DFT results

Within r2SCAN+rVV10 shifted to the HSE06 gap, Bi3Cl7Te (#156) is found to have a refractive index at 589 nm (across c) of 2.46 and a refractive index at 589 nm (along c) of 2.36. Within r2SCAN+rVV10 shifted to the HSE06 gap, Cs2Po4Pt3 (#69) is found to have a refractive index at 589 nm (along a) of 4.61, a refractive index at 589 nm (along b) of 4.13 and a refractive index at 589 nm (along c) of 3.99. Within r2SCAN shifted to the HSE06 gap, BaK2O8Pb3 (#160) is found to have a refractive index at 589 nm (across c) of 2.19 and a refractive index at 589 nm (along c) of 2.02. PmBr2Cl (Cmcm) was studied in r2SCAN+rVV10 shifted to the HSE06 gap, where its refractive index at 589 nm (along a) equals 2.09, its refractive index at 589 nm (along b) equals 1.98 and its refractive index at 589 nm (along c) equals 2.10.